Calculated properties

A neutral Ti-on-Ni antisite (site 4 of 4) in Ti5Ni5Ge6 in Pm (32-atom cell) was studied in HSE06, where its N(E) within ~0.4 eV of EF equals 0.470 states/eV per atom. Within HSEsol, rhombohedral Ca2Pt3Cu intermetallic in #166 is found to have a N(E) within ~0.4 eV of EF of 0.391 states/eV per atom. monoclinic Ca2Zn3Al intermetallic in #8 was studied in PBEsol, where its lowest ω_opt(Γ) (< 0 if imaginary) equals 86.74 cm⁻¹. Within optB86b-vdW, neutral V_Hf (site 2 of 3) in trigonal Hf3ZrSe7Te in #156 (pure-element reservoirs, 36-atom supercell) (remark: doubtful: it includes the strain energy of another functional's geometry) is found to have a formation energy of 7.15 eV. orthorhombic KCO2H(100) surface in #63 (slab thickness = 11.7 Å) was studied in HSE06, where its conduction band minimum below the vacuum level equals 1.65 eV. orthorhombic cadmium mercury telluride CdHg2Te3(110) surface in #22 (slab thickness = 4.5 Å) was studied in LDA (remark: doubtful), where its N(E) within ~0.2 eV of EF equals 0.329 states/eV per atom. The (100) facet of tetragonal Hf4CoBi2 intermetallic in #140 (slab thickness = 10.9 Å) was studied in r²SCAN, where its avg. NN distance rNN equals 2.736 Å, its film thickness t from the outermost nuclear positions equals 9.529 Å and its minimum distance between any two atoms equals 2.553 Å. Within LDA, a (10-10) thin film of titanium cobalt germanide TiCoGe (ca. 10 Å thick, in the ordered crystal's own setting, outermost Co sites occupied by Pd) is found to have an E_vac − EF of 5.06 eV. The (110) facet of tetragonal Hf3Ru2Ni intermetallic in #123 (slab thickness = 6.8 Å) was studied in optPBE-vdW, where its E_vac − EF equals 4.38 eV. Within PBEsol, tetragonal Ti4Nb3 intermetallic in #139 is found to have a lowest ω_opt(Γ) (< 0 if imaginary) of 56.22 cm⁻¹. Within r²SCAN+D3(BJ)-ATM, the (110) surface of Mg4Ag5Sn in P4/mmm (7.2 Å film) is found to have an E_vac − EF of 4.06 eV. triclinic vanadium tin selenide VSnSe4 in #2 was studied in HSE06+D3(BJ), where its N(E) within ~0.4 eV of EF equals 0.363 states/eV per atom, its spin polarisation near the Fermi level equals 32.72 % and its largest atomic spin magnetic moment equals 1.815 Bohr magnetons. Within PBEsol, a neutral O vacancy (site 2 of 4) in KLuW2O8 in C2/c (24-atom cell) is found to have a total spin moment per cell of 2 Bohr magnetons and a largest atomic spin magnetic moment of 0.562 Bohr magnetons. Within HSE06, monoclinic yttrium zinc oxide Y2ZnO4 in #12 is found to have a unit-cell parameter a of 13.36 Å, a b-axis length of 3.533 Å and a c-axis length of 9.723 Å. Within PET-MAD-S 1.6 (machine-learned potential), neutral H_i in orthorhombic ScCoSn4 intermetallic in #69 (pure-element reservoirs, 24-atom supercell) is found to have a formation energy of 0.22 eV. Within PET-MAD-S 1.6 (machine-learned potential), monoclinic La4Ir8Si3Ge5 in #5 is found to have a G_VRH of 52.50 GPa, a polycrystalline Young's modulus (Hill) of 139.3 GPa, a Γ-point frequency of the computational cell's topmost phonon branch of 334.0 cm⁻¹, a ΔE_mix vs. P4/nmm LaIr2Ge2 and P4/nmm LaIr2Si2 of -6.421 meV/atom, an isotropic Poisson ratio (VRH) of 0.327 and a vL (polycrystal) of 4.199 km s⁻¹.